{"formula": "Na2Ga2SiS6", "sg": "Fdd2", "xc": "DFT (r2SCAN)", "me* along a [mₑ]": 0.27, "electron effective mass along c [mₑ]": 0.43, "conduction-band effective mass along b [mₑ]": 0.64}